{"formula": "interstitial-type In defect near the boundary of non-crystalline HfO2 on non-crystalline In3GaZn2O8", "case": "position 0.7 Å into a-In3GaZn2O8 from interface 1, 5 O nearest neighbours at charge +3, 1 Hf + 3 O + 1 Zn nearest neighbours at charge +1", "xc": "HSE06", "remark": "one site in one model; shallow levels aren't counted", "stable charge across the gap of amorphous In3GaZn2O8 [e]": 3}
{"formula": "In-Ga-O in the amorphous phase (In:Ga at. ratio 1:5)", "case": "O atom (bonded to 3 Ga; to 2 Ga without the defect; 3.94 Å from the defect) at interstitial H (charge +1; as a hydroxyl; nearest metals Ga at 2.3 Å, Ga at 2.5 Å, Ga at 2.6 Å, Ga at 3.0 Å and Ga at 3.2 Å)", "xc": "LAK on r2SCAN geometries", "remark": "such values missed their lab check; a learned potential made the glass", "quadrupole coupling C_Q of ¹⁷O [MHz]": 5.29}
{"formula": "CoCl2 adsorbed on silicon-terminated CoSi2(111) after deposition of 16.1 at./nm² of silicon", "case": "in-plane cell area 1.12 nm²", "xc": "optB88-vdW//rev-vdW-DF2", "remark": "the same calculation in rev-vdW-DF2 missed its lab check on clean surfaces; it may split as it lands", "adsorption energy (negative if bound) [eV]": -3.29, "change in adsorption energy from the clean surface (positive if weaker) [eV]": 0.08}
{"formula": "Ge(100)-(2×1), with one H on each dimer atom, after replacing 4.7 H per nm² by Br", "case": "reaction H(surface) + 1/2 Br2(g) → Br(surface) + 1/2 H2(g), 1.28 nm² cell", "xc": "RPBE//r2SCAN+rVV10", "remark": "r2SCAN+rVV10 missed its lab check on metals", "mean reaction energy (from zero up to this coverage) [eV]": -1.09}
{"formula": "the aqueous cleavage of the Ge-H bond of Ge(GeH3)3-H (a cluster model of germanium) by OH⁻ with N(CH3)4⁺", "case": "3 further explicit waters, etchant at 1 mol/L, its parts already together, direct path with no adduct", "xc": "PBE0-D3(BJ)/SMD//B3LYP-D4", "remark": "this method missed its lab check; ωB97M-V's barriers for Ge and SiGe are far above those from measured etch rates", "Gibbs energy barrier at 25 °C (largest rise from the reactants or any minimum reached first) [kJ/mol]": 112.4, "log10 of the Eyring rate per bond in s⁻¹ (25 °C, 1 mol/L of preassociated etchant)": -6.9}
{"formula": "hydroxylated (001) surface of anatase TiO2 with 4.7 terminal OH groups per nm²", "case": "O atom (bonded to C and Si, and to Ti of the surface; one of 2 alike) of intact adsorbed Si(nPr)(OMe)3, θ = 0.78 nm⁻²", "xc": "HSE06 ΔSCF on r2SCAN+rVV10 geometries", "remark": "not checked against measurements; the real surface's full reconstruction is left out", "core-level O 1s binding-energy shift (relative to O bonded to C and Si in gaseous Si(nPr)(OMe)3) [eV]": -0.10}
{"formula": "the gas-phase abstraction Pt(MeCp)(CH3)3 + Br → Pt(MeCp)(CH2)(CH3)2 + HBr", "xc": "ωB97M-V on a saddle from the learned potential OrbMol-v2", "remark": "not checked against measurements; DFT didn't confirm this saddle", "transition-state electronic energy relative to the separated reactants (doublet path) [kJ/mol]": 16.3}
{"formula": "vapor-phase conversion of Ir(CH2CHCH2)(CO)2 into IrH(CH2CHCH2)(CH3O)(CO)2 via CH3OH oxidative addition", "xc": "ωB97M-V//ωB97X-D3(BJ)", "remark": "this method missed its lab check on transition metals' reaction enthalpies", "reaction enthalpy at 298 K [kJ/mol]": 15.2, "Gibbs energy of reaction at 100 °C and 1 bar [kJ/mol]": 81.6, "Gibbs energy of reaction at 200 °C and 1 bar [kJ/mol]": 99.5, "Gibbs energy of reaction at 300 °C and 1 bar [kJ/mol]": 117.2, "Gibbs energy of reaction at 400 °C and 1 bar [kJ/mol]": 134.8}
{"formula": "ZrO2/SiO2/(001) Si heterostructure", "case": "O atom (bonded to 2 Si at 1.60 to 1.68 Å with an angle of 146°; 2.5 Å from the defect's centre; at the Si/SiO2 interface at the channel's upper face) at interstitial H (charge +1; 0.9 Å into the Si from the Si/SiO2 interface at the channel's upper face) in a stack", "xc": "r2SCAN ΔSCF on HSE06 geometries", "remark": "atoms' shifts narrowly missed their lab check; one small model of the interface", "core-level O 1s binding-energy shift (relative to the mean line inside the amorphous SiO2 on the channel's upper face without the defect) [eV]": -0.05}
{"formula": "aqueous [CuBr2(H2O)3]", "case": "square pyramidal, doublet", "xc": "ωB97M-V/SMD//B3LYP-D4 with no outer waters", "Wiberg bond order from Cu to Br": 0.33, "lowest Wiberg bond order from Cu to water": 0.06, "highest Wiberg bond order from Cu to water": 0.17}
{"formula": "ZrSi2", "sg": "No. 63", "case": "silicon-site osmium (Os(Si)), lowest of the nonequivalent sites, elemental-reference or zero-vacancy-energy bounds for the rich limits, equilibrium with other compounds disregarded", "xc": "r2SCAN", "remark": "not checked against measurements", "solution energy (Zr-rich, Os from bulk Os) [eV]": 0.47, "solution energy (Si-rich, Os from bulk Os) [eV]": 1.27}
{"formula": "rock-salt AlN co-doped with 16.7 at.% Ca and 16.7 at.% Sn (cation basis)", "case": "cell and ions relaxed to zero stress, single Al32Ca8Sn8N48 SQS cell", "xc": "r2SCAN", "remark": "not checked against measurements", "lattice constant a [Å]": 4.336}
{"formula": "breakup of surface-bound IrH(PF3)4 into adsorbed IrH(PF3)3 and PF3 fragments on the (111) face of iridium already carrying 5.6 CO per square nanometer", "case": "in-plane cell area 1.61 nm²", "xc": "rev-vdW-DF2", "remark": "this method missed its lab check on clean surfaces' barriers; no saddle was found on the path", "energy of the proposed path's top above the separately adsorbed products [eV]": 3.59, "energy of the proposed path's top relative to the gas-phase reactant [eV]": 0.33}
{"formula": "product complex of the gas-phase silylation Co(EtCp)2 + SiH4 → Co(EtCp)(SiH3) + EtCpH", "case": "doublet; EtCpH: 1-ethylcyclopentadiene", "xc": "ωB97M-V//ωB97X-D3(BJ)", "remark": "not checked against measurements", "enthalpy at 298 K relative to the separated reactants [kJ/mol]": 52.2}
{"formula": "dissociation of [Sc(NH2OH)(H2O)6]³⁺ in water into [Sc(NH2O)(H2O)5]²⁺, H2O and H⁺", "case": "ligand, in any protonation state: hydroxylamine", "xc": "r2SCAN-D4/SMD//B3LYP-D4 with no outer waters and a literature proton hydration energy", "remark": "the same calculation in ωB97M-V/SMD missed its lab check; the method's mean absolute error on like measurements is 4.0 log units", "pKa at 25 °C": -2.8}
{"formula": "the reaction Ru(cyclo[CH2CHCHCHCHCH])(C6H6)* → Ru(C6H6)* + cyclo[CH2CHCHCHCHCH]* on Ru(10-15)", "xc": "harmonic transition-state theory on rev-vdW-DF2", "remark": "this method missed its lab check on barriers; an adsorbate's ring lies on the surface, and has nearly left its metal", "log10 of the forward rate constant in s⁻¹ (200 °C)": 7.7, "log10 of the forward rate constant in s⁻¹ (300 °C)": 8.7, "log10 of the forward rate constant in s⁻¹ (400 °C)": 9.4}